Calculated properties

According to r2SCAN meta-GGA, Lu6In2N [Fm-3m, No. 225] has a B_0 of 71 GPa.
At the SevenNet-0 (machine-learned potential) level, CdAc2O4 [I4/mmm] (on the lattice of MgAc2O4) shows a B_0 of 172 GPa.
According to r2SCAN+D3(BJ), AlSBr [P2_1/m, No. 11] has a B_0 of 15 GPa.
According to PET-OMat-S (machine-learned potential), LaPt4Ag [F-43m] has a B_0 of 148 GPa.
At the N12 level, LiNbPtZn [F-43m, No. 216] shows a B_0 of 157 GPa.
At the SevenNet-l3i5 (machine-learned potential) level, Sc5Co4Si [P4/mmm, No. 123] shows a B_0 of 111 GPa.
According to DFT (PBEsol), CdSbSe2Cl [C2/m, No. 12] has a B_0 of 32 GPa.
At the DFT (PBEsol) level, CsK3S2 [P-4m2, No. 115] shows a B_0 of 19 GPa.
At the SevenNet-l3i5 (machine-learned potential) level, BaRu2Ga5 [Immm] (remark: doubtful: it relaxed to a cell whose proportions differ from the given one's by over 8%) shows a B_0 of 25 GPa.
According to SevenNet-l3i5 (machine-learned potential), Pt4NiCu5 [C2/m, No. 12] has a B_0 of 173 GPa.
According to DFT (PBEsol), TiAgAl [P6_3/mmc, No. 194] has a B_0 of 123 GPa.
At the MACE-MPA-0 (machine-learned potential) level, WPt5 [P4/mmm, No. 123] shows a B_0 of 261 GPa.